- CaBi2 in Cmcm: ab initio molecular dynamics (r2SCAN+rVV10, at a learned potential's melting point) (remark: with its light atoms made heavier) average atomic diffusion coefficient in the melt at the calculated melting point (AIMD) 1.0 10⁻⁵ cm²/s